TASK gives a Ge dangling bond (backed by three Si) with added OH near the interface of SiO2 on relaxed Si0.75Ge0.25(001) (z = 0.6 Å into Si0.75Ge0.25, with z = 0 at interface 2) (remark: one site in one model; a metastable level in HSE06; a lower structure may be missing; the passivant doesn't stay bonded at the defect; the defect moves or rebonds away from this site; its rebonding leaves an atom further out short of a bond; its depth differs with its charge; the same calculation in HSE06 missed its lab check) a transition level above valence band of Si0.75Ge0.25 (-1/-2) of 0.72 eV.